compound; symmetry; method; remark; formation energy [eV atom⁻¹]
VFe₂ScN; P4/mmm, tetragonal; TM; -; -0.29
VNi₃Se₄; P4̄3m, cubic; DFT (r2SCAN); -; -0.51
ordered WGe₀.₅Si₁.₅; Amm2, orthorhombic; PET-MAD-S 1.6 (machine-learned potential); -; -0.18
CuAuIn₂S₄; I4̄, tetragonal; DFT (PBEsol); -; -0.40
K2CdPbO4; I-42m; SevenNet-0 (machine-learned potential); -; -1.16
Ca₂MgNSb; P4/mmm, tetragonal; WC; -; -1.01
Cr₂Co; Fd3̄m, cubic; optPBE-vdW; -; 0.27
Ag₂CdSnS₂Se₂; Fmm2, orthorhombic; r2SCAN+SOC; doubtful: it includes the strain energy of another functional's geometry; -0.44
Pt₄AgTi₅; Pmmm, orthorhombic; BLYP; doubtful: it includes the strain energy of another functional's geometry; -0.67
ordered Zr₀.₇₅Ti₀.₂₅Se₀.₅Te₁.₅; P2/m, monoclinic; rVV10; -; -0.90
BeHgMgTe₃; Imm2, orthorhombic; DFT (r2SCAN); -; -0.51
Ca₂RhCuGa; Imm2, orthorhombic; DFT (LDA); -; -0.49
titanium nitride iodide (TiNI); P4/nmm, tetragonal; HSE06+D3(BJ); -; -1.29
ordered Na₀.₅Li₀.₅Cl₀.₇₅Br₀.₂₅; P4/mmm, tetragonal; r2SCAN+D3(BJ); -; -2.06
PdCu₆Ge; P6̄m2, hexagonal; DFT (LDA); -; -0.07
Hf2Zr3VN6; P-62m; DFT (PBEsol); -; -1.70
Ga2Al4P3Bi3; P-4m2; DFT (r2SCAN); -; -0.22
cadmium germanium nitride (CdGeN₂); I4̄2d, tetragonal; TPSS; doubtful: it includes the strain energy of another functional's geometry; 0.08
Mg₂Ti₄CN; P3̄m1, trigonal; optB86b-vdW; -; -0.77
NaIrTe₂; P6₃/mmc, hexagonal; DFT (PBEsol); doubtful: two programs disagree under PBEsol; -0.41
Fr₂Li₃I₅; C2/m, monoclinic; PET-MAD-S 1.6+D3(BJ) (machine-learned potential); -; -1.71
TlSiP; R3m, rhombohedral; PET-OMAD-S (machine-learned potential); -; 0.19
Heusler MnFe₂Ga; -; RPA@PBEsol; "not the ground state; doubtful: it includes the strain energy of another functional's geometry"; -0.11
Pt₃S₄O₂; R3, rhombohedral; rVV10; -; -0.47
ScLiO₂; P6₃/mmc, hexagonal; MACE-MPA-0 (machine-learned potential); -; -2.98
TiVMo₂O₆; R3, rhombohedral; DFT (LDA); doubtful: it includes the strain energy of another functional's geometry; -2.39
ordered HgPbS₀.₅Se₀.₅Te; Cmm2, orthorhombic; revTPSS; doubtful: it includes the strain energy of another functional's geometry; -0.12
W₃Al₂Si₄; C2, monoclinic; DFT (r2SCAN); -; -0.27
ordered Cd₀.₅Zn₀.₅Rh; Fm3̄m, cubic; mBEEF; -; -0.13
ordered GeS₀.₃₇₅Se₀.₁₂₅Te₀.₅; R3̄m, rhombohedral; hybrid DFT (HSE06); doubtful: it includes the strain energy of another functional's geometry; -0.04
Ba₂AgO₃; Immm, orthorhombic; DFT (LDA); -; -2.29
TiRhSi; P6₃/mmc, hexagonal; DFT (r2SCAN); -; -0.91